When Pd6CuGa5 (No. 10) is calculated with r2SCAN, the mean Bader basin volume (Pd) is 16.6 Å³, the mean Bader basin volume (Cu) is 11.6 Å³ and the mean Bader basin volume (Ga) is 11.9 Å³.
When Cu2HgGeTeSe3 (Cm) is calculated with r2SCAN+rVV10, the mean Bader basin volume (Cu) is 15.6 Å³, the mean Bader basin volume (Hg) is 26.6 Å³, the mean Bader basin volume (Ge) is 17.8 Å³, the mean Bader basin volume (Te) is 33.7 Å³ and the mean Bader basin volume (Se) is 28.0 Å³.